Simulation summary

transition-state theory on RPBE//r2SCAN+rVV10 run on Si(001)-(2×1):H surface, apart from the reacting sites, reaction SiCl4(g) → SiCl3* + Cl* (dissociative adsorption) at neighbouring atoms of two dimers in one row (bare Ge and bare Ge), 2.36 nm² supercell (remark: r2SCAN+rVV10 missed its lab check on barriers; a barrierless path may exist) finished: log10 of the rate of crossing the barrier in s⁻¹ (from the gas at 1 Torr, per free site, 400 °C) = -3.9, log10 of the rate of crossing the barrier in s⁻¹ (from the gas at 1 Torr, per free site, 600 °C) = -2.5, log10 of the rate of crossing the barrier in s⁻¹ (from the gas at 1 Torr, per free site, 800 °C) = -1.6, log10 of the rate of crossing the barrier in s⁻¹ (from the gas at 1 Torr, per free site, 1000 °C) = -1.0
optB88-vdW//rev-vdW-DF2 run on WCl2 in Cmce (remark: not checked against measurements) finished: harmonic enthalpy of formation at 298 K (from solid W and Cl2 gas at 1 bar) = -0.909 eV/atom
r2SCAN on HSE06 geometries run on anatase TiO2, Cu incorporated on the Ti sublattice, charge +2, spin 5/2, about Cs symmetry, nucleus: Ti with 6 O at 1.83 to 2.32 Å, 3.33 Å from the atom with the most spin (remark: not checked against measurements; a lower, rearranged state exists) finished: quadrupole coupling eQVzz/h of ⁴⁷Ti = 40.1 MHz
HSE06-D3(BJ)//r2SCAN+rVV10 with a ωB97M-V cluster correction run on H-covered Ge(111) with one adatom bound to each topmost Ge, etch step (*Ge)3GeH + HCl(g) → (*Ge)3GeCl + H2(g) (HCl replacing H), cell area 1.25 nm² (remark: r2SCAN+rVV10 missed its lab check on barriers) finished: activation barrier (from the adsorbed state) = 1.37 eV, transition-state energy (relative to the separated reactants) = 1.24 eV, reverse barrier (from the adsorbed products) = 1.98 eV, overall barrier (largest rise from any state to a later one, desorption included) = 1.37 eV
DFT-r2SCAN run on amorphous In-Zn oxide (In:Zn = 2:1), In atom (bonded to 5 O; 2.61 Å from the defect) at an O vacancy holding one H (charge +1; as H on metal; the missing O was bonded to 4 In; nearest metals In at 2.1 Å, In at 2.2 Å, In at 2.6 Å, In at 3.0 Å and In at 3.5 Å) (remark: not checked against measurements; a learned potential made the glass; without the cell's charged background, about 0.2 eV higher per unit of positive charge; with the core hole its sign may differ) finished: initial-state In 1s binding-energy shift (relative to its element's mean in the defect-free film) = 0.32 eV, initial-state In 1s binding-energy shift (relative to the same atom without the defect) = 0.36 eV
RPBE//rev-vdW-DF2 run on reaction Rh(cod)(Cp)* + O* → Rh(cod)* + cyclo[CH(O)CHCHCHCH]* on Rh(111), cod: 1,5-cyclooctadiene (remark: only an estimate, as no saddle converged) finished: activation barrier from the separately adsorbed reactants = 0.72 eV
transition-state theory on HSE06-D3(BJ)//r2SCAN+rVV10 with a ωB97M-V cluster correction run on otherwise H-covered Si(001)-2×1, reaction SiHCl3(g) → SiHCl2* + Cl* (dissociative adsorption) at the two atoms of one dimer (bare Si and bare Si), 2.36 nm² cell (remark: r2SCAN+rVV10 missed its lab check on barriers) finished: log10 of the rate constant of crossing the barrier in s⁻¹ (from the adsorbed state, 800 °C) = 10.8, log10 of the rate constant of crossing the barrier in s⁻¹ (from the adsorbed state, 1000 °C) = 11.0
DD-PBE0 on HSE06 geometries run on indium gallium zinc oxide (InGaZnO4) in P2/m, #10, Pt incorporated on the Ga sublattice, Ga and Zn ordered in rows, charge 0, spin 1/2, about Cs symmetry, nucleus: Pt with 5 O at 2.02 to 2.18 Å, part of the defect and with the most spin (remark: transition-metal guests' couplings missed their lab check; much of the isotropic part may be the PAW potential's error; the orbital term is left out, and may be large) finished: isotropic ¹⁹⁵Pt hyperfine coupling a = 1011 MHz
r2SCAN+rVV10 run on NH2/H-terminated AlN(10-10) (one NH2 per surface Al, one H per surface N), etch step *Al + *NH2 + HF(g) → *Al-F + NH3(g) (HF turning NH2 into NH3), cell area 0.93 nm² finished: length of the new Al-F bond in the product = 1.69 Å
PBEsol + a wind-force scattering model run on W in Im-3m, jump of one solute V atom into a neighboring W vacancy, 2.74 Å jump with fractional vector 0.5, 0.5, 0.5 (remark: the same calculation in r2SCAN missed its lab check; the calculated sign isn't robust; its sign is often wrong in transition metals) finished: electron-wind coefficient K, the wind's effective charge times the resistivity (negative if pushed along the electron flow) (current along the jump) = 48 μΩ cm
LAK run on LiC6 in P6/mmm, r2SCAN structure finished: ballistic conductance per area (across the (0001) plane) = 0.311 ×10¹⁵ S/m², ballistic conductance per area (across the (10-10) plane) = 0.710 ×10¹⁵ S/m², ballistic conductance per area (across the (11-20) plane) = 0.701 ×10¹⁵ S/m², ballistic conductance per area (across the (10-11) plane) = 0.541 ×10¹⁵ S/m²
PBEsol ΔSCF on r2SCAN geometries run on beta-Si3N4, pair made of Ge incorporated on the Si sublattice and a H interstitial, charge -1, atom: N with 1 H at 1.01 Å and 2 Si at 1.69 Å, 1.0 Å from the defect (remark: such values missed their lab check) finished: core-level N 1s binding-energy shift (relative to the same site in the perfect crystal) = -0.67 eV, core-level N 1s binding-energy shift (relative to the mean over N's sites in the perfect crystal) = -0.96 eV
r2SCAN+rVV10 run on unsupported w-GaN(0001) film (P6_3mc, 3 cation layers), 2×2 cell, with 1 × (N³⁻ added on the positive face and N³⁻ taken off on the negative face) per 35 Å² cell (remark: not checked against measurements) finished: polar displacement in the film's middle as a share of the bulk's (along the bulk's direction) = 95 %, polar displacement of the cations relative to the anions in the film's middle (in-plane magnitude) = 0.004 Å, polar displacement of the cations relative to the anions in the film's middle (toward the positive face) = 0.607 Å
B3LYP-D4/C-PCM with 12 explicit outer waters run on [Bi(H3SiO4)(H2O)7]²⁺(aq), dodecahedral, singlet, ligand bound by 1 O, protonated at O ×3; ligand, in any protonation state: silicate finished: mean bond length from Bi to the ligand's O = 2.246 Å, mean bond length from Bi to water = 2.608 Å, number of hydrogen bonds donated to the outer waters = 14, number of hydrogen bonds accepted from the outer waters = 7
HISS run on C dangling bond (three Si back bonds) near the interface of SiO2 with the polar faces of 4H-SiC, 0.9 Å into the 4H-SiC from interface 2, the C face, (000-1), of 4H-SiC against SiO2, Fermi level at the VBM of 4H-SiC, against H2 molecules (remark: one site in one model; not checked against measurements) finished: formation energy from the H-passivated site (charge +1) = 2.27 eV, formation energy from the H-passivated site (charge 0) = 2.18 eV, formation energy from the H-passivated site (charge -1) = 4.49 eV
DFT-HSE06 run on alpha-Al2O3, Ag interstitial, in the most stable geometry along its diffusion pathway (remark: a rival form or path lies close; not checked against measurements) finished: relaxation volume (charge +2, Fermi level at the valence band top) = 21.6 Å³, relaxation volume (charge +2, Fermi level at the conduction band bottom) = 38.0 Å³